Simulation summary

compound; symmetry; system; functional; remark; result
MgTe; F-43m; +0.8% uniaxial strain along [001]; PET-OMat-S (machine-learned potential); -; "direction-averaged lattice contribution to the thermal conductivity at room temperature 14.38 W/m-K; in-plane (⊥ c) lattice thermal conductivity at room temperature 14.13 W/m-K; c-axis lattice thermal conductivity at room temperature 14.89 W/m-K; average lattice thermal conductivity of the isotopically pure crystal at room temperature 14.89 W/m-K"
V-W-Ir-Ni compound VWIrNi; Pmmm, no. 47; -; DFT (LDA); -; formation energy per atom -0.3 eV/atom
sodium lithium yttrium phosphide NaLi₂YP₂; P3̄m1, no. 164; -; PET-OMat-S+D3(BJ) (machine-learned potential); -; formation energy per atom -1.0 eV/atom
MgCdHg4Te6; P3m1; -; DFT (r2SCAN); -; volume 35 Å3/atom
hafnium platinum silicide HfPt₂Si₂; I4/mmm, no. 139; -; optB88-vdW; -; volume 16 Å3/atom
BaCdAu2Zn; F222; -; r2SCAN+SOC; -; volume 24 Å3/atom
Mg2AgPtSb2; P-4m2; -; r2SCAN-L; -; volume 22 Å3/atom
PtSi4C4Sn; P3m1; +1.5% biaxial strain in the (11-20) plane, other dimensions held; hybrid DFT (HSE06); -; calculated band-gap energy 0.0 eV
AgSn2; Fm-3m; +0.8% biaxial strain in the (111) plane; HSEsol; -; calculated band-gap energy 0.0 eV
strontium arsenide Sr₃As₂; P3̄m1, no. 164; -; DFT (PBEsol); -; effective mass of electrons 0.42 m0
francium thallium tantalum oxide FrTl₂TaO₄; I4̄2m, no. 121; -; DFT (PBEsol); without LO-TO splitting; highest Γ-point phonon frequency 810 cm⁻¹
Cs3RbPd2Se4; C2; -; DFT (PBEsol); doubtful; "mean clamped-ion dielectric constant 6.640; n∞ (orientational average) 2.577"